Cd₃SSeTe in P3m1, neutral Te-on-S antisite defect (TeS), 24-atom host supercell | PBE | theoretical gap between filled and empty levels 0.137 eV
In₄N₂PAs in I-42m, neutral missing As atom (VAs), 32-atom host supercell | r2SCAN | theoretical gap between filled and empty levels 0.000 eV
CdGeAs2 in Aem2 | PBEsol | theoretical gap between filled and empty levels 0.000 eV
In6PAs3Sb2 in P3m1, neutral P-on-As antisite (site 3 of 3), 36-atom cell | PBE | theoretical gap between filled and empty levels 0.000 eV
Ga₅PAs₂Sb₂ in Cm, neutral As-on-Sb antisite defect (AsSb) (site 1 of 2), 30-atom host supercell | PBEsol | theoretical gap between filled and empty levels 0.000 eV
SnSSe in P3m1, substitutional As impurity at the S site (AsS) (site 2 of 2), 1 out of 8 | PBE+D3(BJ) | theoretical gap between filled and empty levels 0.000 eV
β-Si3N4 in P63/m, Ge substituting for N (site 1 of 2), 1 in 16 | PBE0 | theoretical gap between filled and empty levels 0.000 eV
Cd3Hg3SSe5 in P3m1, neutral S interstitial, 36-atom cell | r2SCAN | theoretical gap between filled and empty levels 0.024 eV
B20 FeSi | WC | theoretical gap between filled and empty levels 0.158 eV
ordered Hf₀.₇₅Zr₀.₂₅Se₂ in P2/m, neutral missing Se atom (VSe) (site 4 of 4), 24-atom host supercell | PBE+D3(BJ) (remark: doubtful: the moment doesn't fit the electron count, so bands are partly filled on this k-mesh) | theoretical gap between filled and empty levels 0.000 eV
ordered LuSb₀.₇₅P₀.₂₅ in Pm-3m | LDA | theoretical gap between filled and empty levels 0.000 eV
MoS₂, substitutional Re impurity at the Mo site (ReMo) in a sheet, 8.33% Re doping | PBEsol | theoretical gap between filled and empty levels 0.000 eV
CuAu-I ordered InGaAs2 in P-4m2 | PBEsol | theoretical gap between filled and empty levels 0.000 eV
Na₆SbBi in P-6m2, neutral interstitial Li (Liᵢ), 24-atom host supercell | rVV10 | theoretical gap between filled and empty levels 0.000 eV
ordered Sn₀.₂₅Ge₀.₁₂₅Si₀.₆₂₅ in Cm, neutral Si-on-Sn antisite defect (SiSn) (site 2 of 4), 48-atom host supercell | AM05 | theoretical gap between filled and empty levels 0.000 eV
Al₄NPAs₂ in Cm, substitutional Sb impurity at the P site (SbP), 1 out of 4 | HSE06 (remark: doubtful: the step to a band edge, which was taken from another method's bands, may not hold here) | theoretical gap between filled and empty levels 0.000 eV
SiC in C2/m | PBEsol | theoretical gap between filled and empty levels 0.110 eV | theoretical widest gap near the Fermi level 0.340 eV; vs observed: SiC (phase not stated): band gap 3.23 eV (one of several polytypes)
InBP₂ in P-4m2, substitutional Sn impurity at the In site (SnIn), 1 out of 8 | revPBE+D3(BJ) | theoretical gap between filled and empty levels 0.000 eV
Ti6ZnSn in P-6m2 | revPBE | theoretical gap between filled and empty levels 0.000 eV
2H-SnS₂, substitutional Al impurity at the Sn site (AlSn), doped with 11.1% aluminum and biaxially strained by -2.4% in the (0001) plane | PBE+D2 | theoretical gap between filled and empty levels 0.000 eV
GeSi3 in P1, neutral Ge vacancy (site 3 of 3), 24-atom cell | WC | theoretical gap between filled and empty levels 0.000 eV
Sr₆GaN₅ in P6₃/mcm, neutral missing Sr atom (VSr), 24-atom host supercell | HSE06 | theoretical gap between filled and empty levels 0.817 eV | net spin moment of the cell 2 μB | largest spin moment on one atom 0.568 μB
BiSb₅Te₉ in P1, neutral missing Te atom (VTe) (site 4 of 9), 30-atom host supercell | PBE+D3(BJ) | theoretical gap between filled and empty levels 0.180 eV
Cd₃Se₂Te in P3m1, substitutional P impurity at the Se site (PSe) (site 2 of 2), 25% P doping | LDA | theoretical gap between filled and empty levels 0.000 eV